Simulation summary

Within transition-state theory on optB88-vdW//r2SCAN+rVV10, the reaction Hf(NEtMe)4 → Hf(NEtMe)3* + NEtMe* (Hf(NEtMe)4 = tetrakis(ethylmethylamido)hafnium) at a full inhibitor layer of butylphosphonic acid (bound by BuPO3H2 → PC4H10O3* + ½ H2; 5.4 per nm²) on W(110) (clean surface) (1.48 nm² periodic slab, gas held at 10 Pa) (remark: not checked against measurements; a surface atom is drawn up, over an unknown barrier; from a constrained structure, not a true saddle; its electronic state is in doubt; the final products' energy is unknown; the inhibitors move aside, over an unknown barrier; the top may be a constrained point on the way into the layer; with estimated vibrations) is found to have a log10 of the net rate per site in s⁻¹ at 150 °C, ignoring competing reactions of -106.6, a log10 of the net rate per site in s⁻¹ at 250 °C, ignoring competing reactions of -87.6 and a log10 of the net rate per site in s⁻¹ at 350 °C, ignoring competing reactions of -74.7.
Within ωB97X-D3(BJ), the gas-phase protolysis Ir(EtCp)(cod) + CH3OH → Ir(CH3O)(cod) + EtCpH (EtCpH: 1-ethylcyclopentadiene, cod: 1,5-cyclooctadiene) is found to have a length of the newly formed Ir–O bond in the first product of 1.93 Å, an Ir–O Mayer bond order in the first product (new bond) of 0.77, a Hirshfeld partial charge on the Ir atom of the first product of 0.30 e, a H-C distance (new bond, second product) of 1.11 Å and a BO_Mayer(H–C) of the new bond in product 2 of 0.92.
A defect pair of a B dopant on a C site and an interstitial O atom in 4H-SiC (4H polytype, charge +2, spin 1/2, on the quasi-cubic site of C, about Cs symmetry, nucleus: C with 4 Si at 1.85 to 1.90 Å, 2.87 Å from the atom with the most spin, mean of 2 alike) was studied in PBEsol on HSE06 geometries, where its isotropic ¹³C hyperfine coupling constant equals 3.31 MHz, its axial component b of the carbon-13 hyperfine tensor (A∥ = a + 2b) equals 4.59 MHz and its atomic spin population (Voronoi partitioning) equals 0.041 electrons.
Within dielectric-dependent range-separated hybrid r2SCAN, oxygen substituting for boron next to an adsorbed hydrogen atom in suspended monolayer h-BN (remark: the same atoms are lower as another defect; the conduction band edge is a weakly bound state; such values missed their lab check) is found to have a (+1/0) donor level below the conduction band of 6.90 eV and a (0/−1) acceptor level below the conduction band of 2.50 eV.